{"formula": "Cd2BeO3", "sg": "Cmc21", "case": "Be self-interstitial (Be_{i})", "xc": "r2SCAN with HSE06 band edges", "remark": "further charges may be stable", "transition level above valence band (+2/+1) [eV]": 2.03, "transition level below conduction band (+2/+1) [eV]": 0.12, "transition level above valence band (+1/0) [eV]": 2.12, "transition level below conduction band (+1/0) [eV]": 0.03}
{"formula": "SrSi7P10", "sg": "P1", "case": "interstitial H (H_{i}), growth conditions giving the lowest defect formation energy", "xc": "r2SCAN with HSE06 band edges", "formation energy with Fermi level at valence band top (charge +1) [eV]": -0.11, "formation energy with Fermi level at valence band top (charge 0) [eV]": 1.23, "formation energy with Fermi level at valence band top (charge -1) [eV]": 2.60}
{"formula": "FeVO4·H2O", "sg": "P-1", "case": "(001) slab, O termination above O and FeH2, from the bulk band edges", "xc": "r2SCAN+U", "ionization potential [eV]": 7.6}
{"formula": "zinc aluminum selenide", "sg": "I-4", "case": "Ni-on-Zn substitution (NiZn)", "xc": "r2SCAN with HSE06 band edges", "emission width at 300 K (hole capture at charge -1) [eV]": 0.28}
{"formula": "CdBeS2", "sg": "Pna21", "case": "S self-interstitial (S_{i})", "xc": "HSE06 hybrid DFT", "transition level above valence band (+2/+1) [eV]": 0.57, "transition level below conduction band (+2/+1) [eV]": 3.02, "transition level above valence band (+1/0) [eV]": 0.64, "transition level below conduction band (+1/0) [eV]": 2.96, "transition level above valence band (0/-2) [eV]": 3.25, "transition level below conduction band (0/-2) [eV]": 0.35}
{"formula": "CaAl12Si4O27", "sg": "P-3", "case": "(11-22) slab, O (out of 3 O) termination above a half layer of O, 2 O (out of 3 O) and O, from the bulk band edges", "xc": "HSE06 hybrid DFT", "ionization potential [eV]": 8.9}
{"formula": "CaRuO4", "sg": "Pbcn", "case": "(001) surface, ending in O over O, from the bulk band edges", "xc": "HSE06 hybrid DFT", "ionization potential [eV]": 7.4}
{"formula": "Bi6MgO8(SO4)2", "sg": "C2", "case": "Li-on-Mg substitution (LiMg)", "xc": "r2SCAN with HSE06 band edges", "zero phonon line (electron capture at charge 0) [eV]": 3.36, "relaxation energy (electron capture at charge 0) [eV]": 1.05, "mean phonon energy (electron capture at charge 0) [meV]": 45, "lower bound on the Huang Rhys factor (electron capture at charge 0)": 23.5, "classical barrier to nonradiative capture (electron capture at charge 0) [eV]": 1.27, "emission peak if radiative (electron capture at charge 0) [eV]": 2.31}
{"formula": "ordered Cd0.25Zn0.75Se", "sg": "Amm2", "case": "(001) slab, a half layer of Zn termination above 2 Se, from the bulk band edges", "xc": "r2SCAN+rVV10", "ionization potential [eV]": 5.5}
{"formula": "Ag4InP10", "sg": "R3m", "case": "(0001) slab, Ag3P termination above 3 P", "xc": "r2SCAN meta-GGA", "work function [eV]": 4.5}
{"formula": "Sb3AsS6", "sg": "Pmc21", "case": "(010) slab, S termination above As, S, S and Sb, from the bulk band edges", "xc": "HSE06 hybrid DFT", "electron affinity [eV]": 5.3}
{"formula": "wurtzite ZnO", "sg": "P63mc", "case": "Ag on Zn's site next to Sn on Zn's site", "xc": "HSE06 hybrid DFT", "net spin moment (charge +2) [μB]": 1, "net spin moment (charge +1) [μB]": 0}
{"formula": "ordered Hf0.5Zr0.5O2", "sg": "Pc", "case": "La–Sc defect pair (LaZr–ScHf), ordered alloy", "xc": "r2SCAN meta-GGA", "remark": "the host may rearrange around La_Zr–Sc_Hf(+1); the host may rearrange around La_Zr(+1)", "binding energy (positive if they attract) (La_Zr(+1) + Sc_Hf(0) → La_Zr–Sc_Hf(+1)) [eV]": 0.67}
{"formula": "pyrite-type PtP2", "sg": "Pa-3", "case": "P vacancy", "xc": "r2SCAN with HSE06 band edges", "unpaired electrons (charge +1)": 0.00, "unpaired electrons (charge 0)": 1, "unpaired electrons (charge -3)": 2}
{"formula": "ErMn4Al8", "sg": "I4/mmm", "case": "(101) slab, a half layer of Al termination above Al and Mn2Al2", "xc": "r2SCAN meta-GGA", "work function [eV]": 4.3}
{"formula": "Ba2SrO3", "sg": "Immm", "case": "(103) slab, O termination above Ba2SrO", "xc": "r2SCAN meta-GGA", "filled surface states above valence top [eV]": 0.12, "tensile surface stress averaged over directions [N/m]": 1.5}
{"formula": "scheelite lanthanum orthoniobate", "case": "N-on-O substitution (NO), growth conditions giving the lowest defect formation energy", "xc": "r2SCAN with HSE06 band edges", "remark": "further charges may be stable", "formation energy with Fermi level at valence band top (charge +3) [eV]": -2.60, "formation energy with Fermi level at valence band top (charge +2) [eV]": -1.26, "formation energy with Fermi level at valence band top (charge +1) [eV]": 0.70, "formation energy with Fermi level at valence band top (charge 0) [eV]": 2.55, "formation energy with Fermi level at valence band top (charge -1) [eV]": 4.66}
{"formula": "NiV2S4", "sg": "C2/m", "case": "(100) surface, ending in half a plane of Ni over S", "xc": "r2SCAN meta-GGA", "surface energy [J/m2]": 0.7}
{"formula": "BiPd2O4", "sg": "P-1", "case": "(001) slab, a half layer of Pd termination above BiO", "xc": "r2SCAN meta-GGA", "work function [eV]": 4.4}
{"formula": "MnTaO4", "sg": "P2/c", "case": "(010) surface, ending in 2 O over Mn", "xc": "r2SCAN+U", "outer atoms move out from slab middle (O) [Å]": -0.02}
{"formula": "CdGeAsP", "sg": "I212121", "case": "O-on-As substitution (OAs)", "xc": "r2SCAN with HSE06 band edges", "transition level above valence band (+1/-1) [eV]": 0.51, "transition level below conduction band (+1/-1) [eV]": 0.54}
{"formula": "SrCaAuBi", "sg": "F-43m", "case": "(331) slab, a half layer of Au termination above Sr, from the bulk band edges", "xc": "HSE06 hybrid DFT", "electron affinity [eV]": 2.6}
{"formula": "Ti3AuH3", "sg": "Pm-3n", "case": "(110) slab, a half layer of Au termination above TiH", "xc": "r2SCAN meta-GGA", "surface energy [J/m2]": 2.1}
{"formula": "La2ZnTiO6", "sg": "P21/c", "case": "Li on Zn's site", "xc": "DD-RSH-CAM", "transition level above valence band (+1/-1) [eV]": 1.19, "transition level below conduction band (+1/-1) [eV]": 4.71}
{"formula": "K2SrP4O12", "sg": "I-4", "case": "Cl-on-O substitution (ClO), Wyckoff position 8g (0.11, 0.69, 0.04)", "xc": "HSE06 hybrid DFT", "transition level above valence band (+1/-1) [eV]": 4.47, "transition level below conduction band (+1/-1) [eV]": 3.17}
{"formula": "ordered Mg0.75Zn0.25O", "sg": "Cm", "case": "Al-on-Mg substitution (AlMg), Wyckoff site 2a, x = 0.25, y = 0, z = 0.92", "xc": "r2SCAN with HSE06 band edges", "transition level above valence band (+1/0) [eV]": 4.21, "transition level below conduction band (+1/0) [eV]": 0.11}
{"formula": "BaGa2O(BO3)2", "sg": "R32", "case": "(10-14) surface, ending in O over Ga, O and O", "xc": "r2SCAN meta-GGA", "surface energy [J/m2]": 0.6}
{"formula": "Ag2ZnIn2S5", "sg": "Cm", "case": "self-trapped electron", "xc": "r2SCAN meta-GGA", "remark": "no self-trapped carrier was found", "trapping energy [eV]": 0.00}
{"formula": "rutile germanium(IV) oxide", "case": "Si–vacancy defect pair (SiGe–VGe)", "xc": "HSE06 hybrid DFT", "remark": "Si_Ge–v_Ge can rearrange into a lower defect; v_Ge can rearrange into a lower defect", "binding energy (positive if they attract) (Fermi level at mid-gap) [eV]": 0.31}
{"formula": "α-stannous selenide", "case": "Sn-on-Se antisite (SnSe)", "xc": "r2SCAN+rVV10 with HSE06 band edges", "unpaired electrons (charge +2)": 0.00, "unpaired electrons (charge +1)": 1, "unpaired electrons (charge 0)": 0.00, "unpaired electrons (charge -1)": 1, "unpaired electrons (charge -2)": 0.00}
{"formula": "B2 ruthenium monoaluminide", "sg": "Pm-3m", "case": "dilute Rh impurity", "xc": "r2SCAN meta-GGA", "remark": "it replaces Ru; with a chemical potential of -0.44 eV for the replaced atom", "heat of solution from its element [eV]": -1.52}
{"formula": "Sr3AsN", "sg": "Pnma", "case": "(100) slab, 2 Sr termination above As, from the bulk band edges", "xc": "r2SCAN+rVV10", "remark": "The ionisation energy lies outside the usual range, so it may be wrong", "ionization potential [eV]": 1.7}